Computed values

[r2SCAN+SOC] PdAgF₄ (001) surface [P2₁/c], 5.6-Å-thick slab: work function = 7.2 eV
[r²SCAN] CuAlF₆ [R3̄]: net moment = 0.2 μB per atom
[BEEF-vdW] BaCu₂GeS₄ [P3₁21], neutral Vac_Cu center, 24-atom supercell, elemental reference states (remark: doubtful: it includes the strain energy of another functional's geometry): defect formation energy = 0.7 eV
[r2SCAN+rVV10] Nb2Pt3S6Se4 [P3m1], Al substituting for Nb (next to 6 S), 1 in 6: lattice constant a = 3.555 Å, lattice constant c = 27.96 Å, mean distance from the doped site to its 6 nearest neighbours = 2.431 Å, change in volume per atom = -0.036 %